* a bilayer of GaSe-type GaInS2 (S-In-Ga-S from the bottom) on SnSe2 with its upper layer shifted 5/12 of the cell's long diagonal from AbC CaaC stacking, sites lettered from the bottom, anions in capitals, strained to a common lattice, AbC AbbA is at 1/3: r2SCAN+rVV10 (remark: not checked against measurements) energy relative to AbC AbbA stacking 8.55 meV per unit cell, vertical separation between the closest atomic planes of neighboring layers 3.188 angstrom, potential step (top vacuum minus bottom vacuum) 327.8 mV